Simulation summary

crystal, space group, system, functional, remark, result
P21/c monoclinic phase of HfO2 with Sm dopants at 18.8% of cation sites and charge-neutralizing O vacancies at 4.69% of sites, -, "zero pressure, one Hf26Sm6O61 SQS", DFT (PBEsol), not checked against measurements, short lattice constant of the pseudocubic cell 5.196 Å; intermediate edge length of the pseudocubic cell 5.215 Å; maximum pseudocubic lattice parameter 5.331 Å
bixbyite In2O3, Ia-3, "Mg on In's site next to a vacancy of O, charge +1, on the In site with 6 O at 2.13 to 2.23 Å, atom: Mg with 5 O at 2.01 to 2.13 Å, part of the defect", r²SCAN ΔSCF, "such values missed their lab check, which had only other elements; the frozen core may make Mg's shifts 10 to 20% too large", Mg 2p BE shift referenced to the magnesium-on-indium defect with charge -1 0.79 eV; initial-state contribution to the Mg 2p core-level shift relative to substitutional Mg on the In site in charge state -1 0.83 eV; Mg 2p XPS shift due to final-state effects (referenced to magnesium substituting for indium in the -1 charge state) -0.04 eV
amorphous Al2O3 with 7.2×10¹⁴ OH/cm², -, "reaction O-H* + MoO2Cl2 → O-MoO2Cl* + HCl at a full inhibitor layer of iodoethane (bound by EtI + H* → C2H5* + HI; 4.5 per nm²), 1.11 nm² surface unit cell", ωB97M-V//r²SCAN+rVV10, not checked against measurements; one patch of a glass that a learned potential made; the slab has a lower form, adsorbed-product state energy with respect to the isolated reactants -0.58 eV
LaF3 (0001), -, "reaction La* + F* + Hacac(g) → La(acac)* + HF(g) at a top La atom (originally bonded to 9 F), surface unit cell of 1.33 nm²", HSE06-D3(BJ)//r²SCAN+rVV10, not checked against measurements, ΔE of ligand uptake -0.16 eV
wurtzite AlN with Zn on 2.08% of the cation sites and O on 2.08% of the anion sites, -, "stress-free, one quasi-random Al47ZnN47O cell", DFT (PBEsol), the same calculation in r2SCAN+rVV10 missed its lab check, high-frequency relative permittivity ε∞ perpendicular to c 4.54; εzz^∞ (z ∥ c) 4.77
low-density amorphous structure of InGaZnO4 at 4.75 grams per cubic centimetre, -, "Ga atom (neighbours O at 1.84, 1.87 and 1.92 Å; H at 1.60 Å; nearest metal Ga at 3.07 Å; 1.6 Å from the defect) at interstitial H (charge -1; as H on metal; nearest metals Ga at 1.6 Å, Zn at 2.1 Å, Ga at 3.2 Å, Zn at 3.4 Å and In at 3.7 Å)", HSE06 ΔSCF on r²SCAN geometries, "not checked against measurements; a learned potential made the glass; usually not the lowest form at this charge; without the cell's charged background, about 0.2 eV higher per unit of positive charge", core-electron binding energy shift ΔCEBE of Ga 2p from the Ga mean in the defect-free film -0.30 eV
N on O's site in amorphous In-Zn oxide (In:Zn = 1:1), -, "charge +1, as N bonded to an O, with O bonded to Zn at 2.03 Å, Zn at 2.11 Å, In at 2.17 Å, Zn at 2.34 Å, and N bonded to Zn at 2.14 Å, In at 2.16 Å, In at 2.20 Å", r2SCAN meta-GGA, a learned potential made the glass; in a larger cell the conduction band may take its electrons, "O–N bond distance 1.542 Å; ω_max of the defect (harmonic, host fixed) 788 cm^-1; Bader charge of that O -0.93 e; Bader charge of that N -0.94 e"
Mn-doped Σ27(115)[1-10] STGB in fcc Cu, -, 1 solute atom per 1.00 nm², RPBE, only its sign in r2SCAN was checked against measurements, "Δ(2γ_int) per solute atom in the Rice-Wang model, solute at its most stable site on either fracture surface (negative = embrittling) 0.18 eV"
one Fe atom on free-standing monolayer 1T-SnS2 with one S vacancy in the upper face, -, -, HSE06+rVV10 on r²SCAN+rVV10 geometries, not checked against measurements, "Ea for penetration of the sheet from above, from the landing site 1.44 eV; penetration barrier from below, relative to the landing site 2.71 eV; penetration barrier through the sheet from the most stable site 2.56 eV"
"aqueous oxidation of the Si-H bond of Si(OH)-H on an edge of a ten-atom cage cut from silicon and capped with H, as on a (100) face (a cluster model of silicon) by HO2⁻", -, "stepwise oxidative pathway, 1 M etchant, 3 added explicit waters", ωB97M-V/C-PCM//B3LYP-D4, "this method missed its lab check; probably too high, as this functional overestimates saddles with a long O-O bond", ΔG(25 °C) for separated reactants → TS2 (Si–H and O–O cleavage with H–O formation and H transfer) 43.9 kJ/mol
the gas-phase dissociative ionization e⁻ + VO2Br → VOBr + O⁺ + 2 e⁻, -, -, PBE0-D3(BJ)//ωB97X-D3(BJ), not checked against measurements, thermochemical threshold at 0 K 18.85 eV
single gas-phase pair of neutral Sb atoms, -, "lowest potential curve found, separated-atom asymptote set to zero", scalar-relativistic PBE0, not checked against measurements, pair potential V(r) at r = 0.35 Å 9510.8 eV; pair potential V(r) at r = 0.4 Å 6648.5 eV; pair potential V(r) at r = 0.45 Å 4831.6 eV; pair potential V(r) at r = 0.5 Å 3585.5 eV; pair potential V(r) at r = 0.6 Å 2032.8 eV; pair potential V(r) at r = 0.7 Å 1191.2 eV